1. orthorhombic TiCo2NiSi2 [Pmc21], +3% uniaxial strain parallel to [100]: PBEsol longest Ti bond length in the first coordination shell 2.690 Å, mean transverse normal strain -1.164 %
2. orthorhombic Hf3TiO8 [Immm], +1.5% uniaxial strain parallel to [100]: PBEsol longest Ti bond length in the first coordination shell 2.002 Å, mean transverse normal strain -0.484 %
3. orthorhombic TiWAl2 [Pmmm]: r2SCAN longest Ti bond length in the first coordination shell 2.846 Å
4. Ti3Te4 [C2/m], +1% biaxial strain in the (001) plane: PBE longest Ti bond length in the first coordination shell 3.434 Å, out-of-plane strain normal to (001) -0.538 %